Calculated properties

Cd1 Hg1 S5 Zn3 in R3m, no. 160 / DFT (r2SCAN) / m_h* (harmonic average over directions) 0.437 m₀